Calculations on C15H23NO [C2, No. 5] with HSE06 yield a calculated minimum direct band gap of 5.13 eV and a calculated E_g^SOC of 5.09 eV.